Computed values

the study of doping limits (r2SCAN, against HSE06's band edges) predicts that AgMg2InS4 [#31] has a p-type doping limit above the valence-band top of 1.00 eV, a n-type doping limit below the conduction-band bottom of 0.60 eV and a lower doping limit of 0.60 eV.
DFT (r2SCAN) predicts that Zr2InSn3H4 [#5] has a volume of 15.6 Å³ per atom.
DFT (r2SCAN) gives AlZr3GeSiSe3 [#6] a net magnetic moment of 0.00 μB per atom.
derived from HSE06, and from the study of a defect (r2SCAN, against HSE06's band edges) gives an interstitial H atom (H_i) in Y3Zr4O12F [#146] a formation energy of H⁺ at hydrogen's donor level of 1.94 eV.
DFT (r2SCAN) predicts that AcMgFe7Sc15S32 [R3m] has a volume of 21.2 Å³ per atom.
Experimentally, PbO (phase not stated) has a bulk modulus of 23.1 GPa. r2SCAN+rVV10 predicts that PbO [#39] has a bulk modulus of 30 GPa.
DFT (r2SCAN) predicts that Ca12Hf5GeO24 [#10] has a bulk modulus of 137 GPa.
r2SCAN+rVV10 predicts that Zr4In2C3 [P-3m1] has a theoretical band gap of 0.00 eV.
DFT (r2SCAN) gives CsBa2La4Al3Ti2Ta2O22 [#14] a mean surface energy of the equilibrium shape of 0.60 J/m², a share of the equilibrium shape on its main form of face of 69 %, a flatness of the equilibrium shape of 3.87, an elongation of the equilibrium shape of 1, a sphericity of the equilibrium shape of 0.67 and a formation energy of a 5 nm particle of -3.351 eV per atom.
hybrid DFT (HSE06) predicts that LaMn3(IO3)(SeO3)7 [#1] has a theoretical least direct gap of 2.49 eV, a density of 3.85 g/cm³ and an energy above competing phases of 56 meV/atom.
DFT (r2SCAN) predicts that Fe2Ir3 [#166] has a net magnetic moment of 0.00 μB per atom.
r2SCAN+rVV10 predicts that a neutral vacant Ag site (Va_Ag) in Ca2AgSb [#225] has a change of the net moment by a vacancy of 0.00 μB.
hybrid DFT (HSE06) gives KY2CuS4 [#63] a theoretical band gap of 1.94 eV.
DFT (r2SCAN) predicts that the (10-1) surface of K3GdSc2O6 [C2/m] has a surface energy of 0.60 J/m².
r2SCAN+rVV10 gives HoErReB6 [#55] a shear modulus of 204 GPa and a Young's modulus of 470 GPa.
r2SCAN+rVV10 predicts that Sc6GeTe5 [#12] has a volume of 24.6 Å³ per atom.
r2SCAN+rVV10 gives the (101) surface of Cu2PtAl [I-4m2] a surface energy of 2.04 J/m².
vdW-DF-cx gives Sc2TaS6 [R-3] a formation energy of -1.42 eV per atom.
DFT (r2SCAN) gives MgSc5Nb6O24 [#1] a net magnetic moment of 0.00 μB per atom.
DFT (r2SCAN) predicts that the (1-11) surface of Ba24HgHf5O36 [P-1] (remark: may be polar) has a surface energy of 0.76 J/m².
DFT (r2SCAN) gives the (100) surface of Nb3Sb [Pm-3n] a surface energy of 2.16 J/m².
HSE06, as a correction to r2SCAN+rVV10 predicts that a Na2SrO2(0001) slab [#164] has an ionisation energy by HSE06 of 3.26 eV and an electron affinity by HSE06 of -1.08 eV.
DFT (r2SCAN) predicts that Sr2Ca2Be3(SO4)F12 [#115] has a net magnetic moment of 0.00 μB per atom.
DFT (r2SCAN) predicts that AgAu3V4O16 [P-1] has a shear modulus of 18 GPa and a Young's modulus of 42 GPa.